Formula & Case & Method & Remark & Result \\
\hline
hydroxylated (101) face of α-cristobalite (SiO2) bearing 4.9 Q³ silanols per nm² & etch step (*O)3Si(CF3) + HF(g) + H2O(g) → (*O)2SiF(CF3) + *OH + H2O(g) (HF breaking the Si-O back bond, with H2O as the proton's relay), 1.63 nm² surface cell & r²SCAN+rVV10 & not checked against measurements & pre-reaction coadsorption energy of the two molecules (negative values indicate binding) -1.40 eV; relative energy of the separated products (separated reactants = 0) 0.79 eV; overall reaction energy at the best site identified (reactants and products both separated) -0.48 eV \\
a-Si3N4 surface model with 4.3 NH2 sites and 4.3 NH sites per nm² & etch step (*N)3SiF + HF(g) + H2O(g) → (*N)2SiF2 + *NH + H2O(g) (HF breaking the Si-N back bond, with H2O as the proton's relay), at the silicon atom that originally has one 1.61 Å Si-F bond and 1.74, 1.74 and 1.75 Å Si-N bonds, losing the 1.74 Å bond, 1.16 nm² per cell & RPBE//r²SCAN+rVV10 & not checked against measurements; one patch of a glass that a learned potential made; one site of one small amorphous model; the surface is metastable, as it has a lower form & pre-reaction coadsorption energy of the two molecules (negative values indicate binding) -0.58 eV \\
Si(111), with one H on each top Si atom & etch step (*Si)GeH(OH)2 + HF(g) + H2O(g) → *SiH + GeHF(OH)2(g) + H2O(g) (HF breaking the last Ge-Si back bond, with H2O as the proton's relay), 1.15 nm² cell & rev-vdW-DF2//r²SCAN+rVV10 & not checked against measurements & pre-reaction coadsorption energy of the two molecules (negative values indicate binding) -1.11 eV; relative energy of the separated products (separated reactants = 0) -0.15 eV; ΔE (separated reactants → adsorbed products) -0.81 eV; energy change on desorption of both gaseous product molecules 0.67 eV \\
H/Ge(100)-(2×1) with H-Ge-Ge-H dimers & etch step (*Ge)2(*GeH)GeF + HF(g) + NH3(g) → (*Ge)(*GeH)GeF2 + *GeH + NH3(g) (HF breaking the Ge-Ge back bond, with NH3 as the proton's relay), 1.28 nm² surface cell & RPBE//r²SCAN+rVV10 & not checked against measurements & pre-reaction coadsorption energy of the two molecules (negative values indicate binding) -0.37 eV; relative energy of the separated products (separated reactants = 0) 0.41 eV; ΔE (separated reactants → adsorbed products) 0.55 eV; E_des of the gaseous product -0.14 eV \\
chlorinated (110) face of rutile-phase TiO2 carrying 2.6 terminally bound and 2.6 bridge-bonded chlorine atoms per nm² & etch step *TiCl2 + *O + HF(g) + H2O(g) → *TiCl2-F + *O-H + H2O(g) (HF splitting its H-F bond over TiCl2 and O, with H2O as the proton's relay), initial bonds (Å) of one Ti at the site: O 1.83, O 1.84, O 1.96, O 2.01, Cl 2.47, Cl 2.50, cell area (nm²): 1.15 & ωB97M-V//r²SCAN+rVV10 & not checked against measurements; includes the strain of a crowded layer; sensitive to the slab's thickness & ΔEco-ads of the two molecules prior to reaction (negative means binding) -2.21 eV \\
hydroxylated monoclinic HfO2(-111), with 2.3 terminal OH and 2.3 bridging OH per nm² & etch step *Hf + *OH + HF(g) + NH3(g) → *Hf-F + H2O(g) + NH3(g) (HF turning OH into H2O, with NH3 as the proton's relay), 1.31 nm² cell & rev-vdW-DF2//r²SCAN+rVV10 & not checked against measurements & ΔEco-ads of the two molecules prior to reaction (negative means binding) -1.86 eV; ΔEr from isolated reactants to desorbed products -0.52 eV; ΔE_rxn (separated reactants → adsorbed products, before desorption) -2.28 eV; energy required to desorb both product molecules into the gas phase 1.76 eV \\
(0001)-oriented 4H-SiC in which every outermost silicon atom carries one hydrogen atom & etch step (*C)3SiH + HF(g) + HF(g) → (*C)3SiF + HF(g) + H2(g) (HF replacing H, with a second HF as the proton's relay), 0.98 nm² surface cell & r²SCAN+rVV10 & not checked against measurements; on the hexagonally stacked one of this polytype's two terraces & pre-reaction coadsorption energy of the two molecules (negative values indicate binding) -0.49 eV; relative energy of the separated products (separated reactants = 0) -1.39 eV; ΔE (separated reactants → adsorbed products) -1.67 eV; energy change on desorption of both gaseous product molecules 0.29 eV \\
Si0.5Ge0.5(100)-(2×1), with one H on each dimer atom & etch step (*Si)GeF3 + HF(g) + H2O(g) → *SiH + GeF4(g) + H2O(g) (HF breaking the last Ge-Si back bond, with H2O as the proton's relay; once the site has reacted with 2 HF), at a site where one Ge atom starts bonded to F at 1.72, F at 1.74, F at 1.74, Si at 2.39 Å, 1.22 nm² cell & r²SCAN+rVV10 & not checked against measurements; one random arrangement of the alloy & ΔEco-ads of the two molecules prior to reaction (negative means binding) -0.91 eV; ΔEr from isolated reactants to desorbed products 0.25 eV; ΔE_rxn (separated reactants → adsorbed products, before desorption) 0.09 eV; energy required to desorb both product molecules into the gas phase 0.17 eV \\